DFT results

r²SCAN+rVV10 predicts that a shorted capacitor of wurtzite AlN (0001) between NbN(110) electrodes (8 cation planes thick, rock-salt NbN strained to fit the film, abrupt single-domain model, at the interface that the polarization points toward) (remark: not checked against measurements) has an area-normalised count of contacts from film aluminum to electrode nitrogen of 6.0 per nm², a length of the shortest contact between aluminum in the film and nitrogen in the electrode of 1.98 Å, an average Al(film)–N(electrode) contact distance of 2.02 Å, an area-normalised count of contacts from film aluminum to electrode niobium of 18.0 per nm², a length of the shortest contact between aluminum in the film and niobium in the electrode of 2.62 Å and an average Al(film)–Nb(electrode) contact distance of 2.93 Å. r²SCAN+rVV10 gives a short-circuited NbN(111)/Al$_{0.75}$Y$_{0.25}$N(0001)/NbN(111) capacitor with a wurtzite film and N-terminated electrodes (abrupt single-domain model, film of 8 cation layers, zigzag-chain ordering of the minority cation, NaCl-type NbN coherently strained to the film, at the interface where P points from the film into the electrode) (remark: not checked against measurements; the electrode is strained by up to 7.4%; an electrode reconstructed) an area-normalised count of contacts from film aluminum to electrode nitrogen of 8.1 per nm², a length of the shortest contact between aluminum in the film and nitrogen in the electrode of 1.91 Å, an average Al(film)–N(electrode) contact distance of 1.93 Å, an area-normalised count of contacts from film yttrium to electrode nitrogen of 2.7 per nm², a length of the shortest contact between yttrium in the film and nitrogen in the electrode of 2.26 Å and an average Y(film)–N(electrode) contact distance of 2.26 Å.